Task: estimate the PET-OMAD-S (machine-learned potential) result for Al8P3As2Sb3 [Pm].
Answer: arithmetic mean of the Voigt and Reuss shear moduli 33.74 GPa, Hill-averaged Young's modulus 86.22 GPa, frequency of the highest optical mode at Γ in the computed cell 412.2 cm^-1, νH 0.278, empirically estimated Vickers hardness 5.095 GPa and longitudinal sound velocity vl (polycrystalline) 5.552 km/s